Calculated properties

Task: estimate the PET-OMat-S (machine-learned potential) result for Y$_6$CSe$_5$ (space group C2/m, monoclinic).
Answer: incompressibility 74 GPa

Task: estimate the r²SCAN+SOC result for a substitutional silicon impurity at the aluminum site in Hf$_2$Al (space group I4/mcm, tetragonal) (25% Si-doped).
Answer: DOS near E$_F$ (about ±0.4 eV) 0.870 states/eV per atom